Simulation summary

AM05 run on Ag8Al(100) surface [I4/mmm, tetragonal], 12.8 Å film finished: E_vac − E_F = 3.91 eV
SG4 run on MoNi2Ti3(110) surface [P4/mmm, tetragonal], 8.7 Å film finished: DOS within ~0.2 eV of E_F = 1.312 states/eV per atom
vdW-DF-C09 run on ordered Cs1.5Rb0.5Te [P-4m2, tetragonal], neutral Te monovacancy, 24-atom cell, from the pure elements (remark: doubtful: it includes the strain energy of another functional's geometry) finished: E_f = 4.79 eV
HSE06 run on MgAuBiTe3 [P21/m], (110) surface, 7.8 Å film finished: ionization potential (IP) = 5.31 eV
optPBE-vdW run on AlC3Hf4 [P63/mmc, hexagonal], neutral interstitial H, 48-atom cell finished: DOS within ~0.4 eV of E_F = 0.206 states/eV per atom
HISS run on CuF6NaSr [P312, trigonal] finished: calculated ε(lowest unoccupied) − ε(highest occupied) = 5.077 eV, largest atomic spin magnetic moment = 1.363 Bohr magnetons
r²SCAN run on LiNaS [P4/nmm, tetragonal] finished: lattice parameter a = 4.011 Å, lattice parameter c = 6.495 Å; vs measured: a = 4.026, c = 6.495 Å (anti-PbFCl)
LDA run on CoFe9MnPt [P4mm, tetragonal], substitutional Ag on the Fe site (site 2 of 6), 1 in 18 (remark: doubtful) finished: total spin magnetic moment of the cell = 52.24 Bohr magnetons
PET-OMat-S (machine-learned potential) run on CGe5Si4Sn2 [R3, rhombohedral] finished: C44 = 38.09 GPa, Hill-averaged Poisson ratio = 0.249, Vickers hardness H_V from an empirical formula = 6.216 GPa, isotropic aggregate V_P = 5.162 km/s, transverse wave speed c_T in a polycrystalline solid = 2.985 km/s, Debye temperature Θ_D from the average sound velocity = 353.6 K
r²SCAN run on I5Na4Tl(001) surface [Immm, orthorhombic], 11.5 Å film finished: conduction band minimum below the vacuum level = 1.93 eV
HSE06 run on AsRuSe(100) surface [P21, monoclinic], 11.2 Å film finished: conduction band minimum below the vacuum level = 4.87 eV
vdW-DF run on C15 CaRh2, substitutional Ta on the Ca site, 1 in 8 (remark: doubtful: it includes the strain energy of another functional's geometry) finished: energy of substitution = 1.44 eV
PET-OMat-S (machine-learned potential) run on RuIr7 [Fm-3m], Mn substituting for Ir (next to 12 Ir), 1 in 28 finished: energy of substitution = -0.65 eV
OFR2 run on OSc3Zn [P63/m, hexagonal], neutral interstitial C, 30-atom cell, from the pure elements (remark: doubtful: it includes the strain energy of another functional's geometry) finished: E_f = -0.46 eV
PET-OMAD-S (machine-learned potential) run on Au5In2Pd [Pbam, orthorhombic], neutral Au monovacancy (site 3 of 3), 32-atom cell, from the pure elements finished: E_f = 0.26 eV
r²SCAN run on Mn2Pt9Sn [P4/mmm, tetragonal], substitutional Ti on the Mn site, 1 in 4 finished: DOS within ~0.4 eV of E_F = 0.611 states/eV per atom, spin polarisation near the Fermi level = 14.84 %, total spin magnetic moment of the cell = 14.81 Bohr magnetons, largest atomic spin magnetic moment = 4.234 Bohr magnetons